Compound  Symmetry  Functional  Result
C$_{24}$H$_{20}$I$_{8}$N$_{2}$  P-1, No. 2  r2SCAN+rVV10  iodine 5p occupation number per atom 5.1; barycentre of the filled part of the I 5p band referenced to the valence band edge E$_{v}$ -1.40 eV
C$_{8}$H$_{18}$Cl$_{2}$N$_{2}$O$_{2}$Zn  P-1, No. 2  r2SCAN+rVV10  calculated bandgap energy 5.4 eV
Tl$_{3}$PbCl$_{5}$ (thallium lead chloride)  P4$_{1}$, No. 76  HSE06  calculated bandgap energy 3.9 eV
Ca$_{2}$ThNpN$_{4}$ (calcium thorium neptunium nitride)  P2/m, No. 10  r2SCAN shifted to the HSE06 gap  static index of refraction (electronic only) 2.77; high-frequency dielectric constant 7.68; n(589 nm) 2.91; optical birefringence (λ → ∞) 0.369; Δn(589 nm) 0.495; energy at which direct absorption first reaches 1 per micrometre 1.18 eV
ScMn4B4  P42/n  r2SCAN  μ$_{0M}$ 0.63 T; P(E$_{F}$) -84 %
La$_{4}$NiGa intermetallic  C2/c, No. 15  r2SCAN  plasma frequency ω$_{p}$ 2.31 eV; root-mean-square Fermi velocity 2.72 ×10⁵ m/s; ρλ 26.6 ×10⁻¹⁶ Ω m²; lowest Drude plasma frequency 2.09 eV; maximum Drude plasma frequency 2.58 eV; ρ × λ (best axis) 21.4 ×10⁻¹⁶ Ω m²
Ca$_{3}$Au$_{3}$Ge (calcium gold germanide)  C2/m, No. 12  r2SCAN  heat of formation -0.8 eV atom⁻¹
Nb2O5  P-1  r2SCAN shifted to the HSE06 gap  energy at which direct absorption first reaches 1 per micrometre 3.92 eV; calculated excess of the optical onset over the energy gap 0.16 eV; energy at which direct absorption first reaches 10 per micrometre 4.51 eV; direct optical absorption coefficient α at λ = 589 nm 0.00 per μm; ideal solar cell efficiency η (thickness L = 0.5 μm, direct absorption) 0.1 %